Computed values

orthorhombic CaNi2O9P2 (space group Pnma, #62); r2SCAN+U; mean Bader basin volume (Ca): 11.7 Å³; mean Bader basin volume (Ni): 8.1 Å³; mean Bader basin volume (P): 2.8 Å³; mean Bader basin volume (O): 13.9 Å³